PET-OMAD-S (machine-learned potential) predicts that monoclinic W3NbSe7S (space group Pm) (remark: doubtful: it includes the strain energy of another functional's geometry) has an energy of formation of -0.57 eV per atom.